DFT results

According to transition-state theory on HSE06-D3(BJ)//r2SCAN+rVV10, HfI4 adsorbed on a full inhibitor layer of trimethoxy(propyl)silane (bound by Si(nPr)(OMe)3 + H* → SiC5H13O2* + CH4O; 2.8 per nm²) on amorphous SiO2 surface bearing 4.1 OH groups per nm² (1.45 nm² surface unit cell) (remark: not checked against measurements; one patch of a glass that a learned potential made; the slab has a lower form; with estimated vibrations) has a log10 of the rate coefficient for molecular desorption in s⁻¹ at 150 °C of 11.0 and a log10 of the rate coefficient for molecular desorption in s⁻¹ at 250 °C of 12.3.